| Compound | Space group | System | Theory | Result |
|---|---|---|---|---|
| Mg12Cu2Zn7 | P-3 | (0001) surface | the study of adsorption in HSE06 (starting from r2SCAN's structures) | hybrid-DFT (HSE06) adsorption energy for *Cl -1.64 eV; HSE06 adsorption energy of OH -1.46 eV; atomic chlorine adsorption energy minus OH adsorption energy with the HSE06 hybrid functional -0.18 eV |
| Na2Mg3W5N10 | R3m | (0001) surface | the study of adsorption in HSE06 (starting from r2SCAN's structures) | hybrid-DFT (HSE06) adsorption energy for *Cl -1.40 eV |